r2SCAN+D3(BJ) gives Ti substituting for Se (site 3 of 3) in ZrSe3 (P21/m) (1 in 24) (remark: doubtful: it includes the strain energy of another functional's geometry) a substitutional energy of 2.56 eV.

r²SCAN gives C14 Fe2Hf a formation energy per atom of -0.24 eV atom⁻¹.